Simulation summary

DFT-r2SCAN gives tetragonal LaCr2Si2C in P4/mmm (without spin polarization) a formation energy of -0.35 eV/atom.

r²SCAN+U gives orthorhombic LiNiFeO3 in Imm2 a formation energy of -1.70 eV/atom.

DFT-r2SCAN gives Li2BaSb in P4/nmm a formation energy of -0.78 eV/atom.

r²SCAN+rVV10 gives tetragonal Cs3Ca3H2Br7 in P4/mmm a formation energy of -1.88 eV/atom.